Q: What does PBE give for simple cubic silicon?
A: The bulk elastic modulus is 101 GPa.
Measurements on Si (cubic diamond, Fd-3m) find a bulk modulus of 98 GPa (298 K).

Q: What does r2SCAN give for AlCuTi2 (space group No. 123) (+0.5% biaxial strain in the (001) plane)?
A: The cell parameter a is 2.831 angstrom, the cell length c is 15.10 angstrom, the calculated density is 5.112 g/cm^3, the mean nearest-neighbour (NN) spacing is 2.732 angstrom, the smallest first-neighbour distance of copper is 2.676 angstrom and the longest Cu bond length in the first coordination shell is 2.831 angstrom.